Computed values

Q: What does GGA-PBEsol give for a (100)-oriented alpha-Nb2C surface (space group #62) (film 10.9 angstroms in thickness)?
A: The work function is 3.4 eV.

Q: What does DFT-LDA give for P-site Te (Te_P) (site 1 of 3) in a sheet of Ge1 P1 (substitution level 1/18) (remark: doubtful)?
A: The work function is 4.3 eV.